DFT results

DFT (r2SCAN) predicts that the Co-Al-Ga compound Co3Al2Ga (P-3m1, #164) has a ΔHf of -0.4 eV atom⁻¹.

hybrid DFT (HSE06) predicts that Sc4Te7Se (Cm, #8) has a ΔHf of -1.2 eV atom⁻¹.

HSE06+D3(BJ) predicts that HfSSe (P3m1, #156) (remark: doubtful: it includes the strain energy of another functional's geometry) has a ΔHf of -1.7 eV atom⁻¹.

r2SCAN+rVV10 gives Ca4Ru3IrGa2Si2 (Fmm2, #42) (remark: doubtful: it includes the strain energy of another functional's geometry) a ΔHf of -0.6 eV atom⁻¹.

hybrid DFT (HSE06) gives MAX-phase Sc2GaC a ΔHf of -0.7 eV atom⁻¹.

hybrid DFT (HSE06) gives the Mg-Y-Au compound MgY2Au (P4/mmm, #123) a ΔHf of -0.5 eV atom⁻¹.

DFT (r2SCAN) predicts that lithium mercury bromide (Li2HgBr4) (P-42m, #111) has a ΔHf of -1.3 eV atom⁻¹.

r2SCAN+SOC gives Mg3Hg2SSe4 (R3m, #160) a ΔHf of -1.0 eV atom⁻¹.

DFT (LDA) predicts that RaP2O6 (P-31m, #162) (remark: doubtful: it includes the strain energy of another functional's geometry) has a ΔHf of -2.7 eV atom⁻¹.

PET-OMat-S (machine-learned potential) gives lanthanum aluminum selenide (LaAlSe2) (Pmn21, #31) a ΔHf of -1.3 eV atom⁻¹.

MACE-MPA-0 (machine-learned potential) gives ZnAlNO (Pmc21) a ΔHf of -1.6 eV atom⁻¹.

optB88-vdW gives yttrium vanadium boride (YVB4) (P6/mmm, #191) (remark: doubtful: it includes the strain energy of another functional's geometry) a ΔHf of -0.7 eV atom⁻¹.

DFT (LDA) predicts that NiGa2Se4 (I-42m) (remark: doubtful: it includes the strain energy of another functional's geometry) has a ΔHf of -0.4 eV atom⁻¹.

rev-vdW-DF2 predicts that AlGeS (R-3m, #166) has a ΔHf of -0.7 eV atom⁻¹.

TM predicts that the Li-Zr-Ir-Pb compound LiZrIrPb (F-43m, #216) has a ΔHf of -0.5 eV atom⁻¹.

DFT-PBEsol predicts that Sr2AuAs (R-3m) has a ΔHf of -0.8 eV atom⁻¹.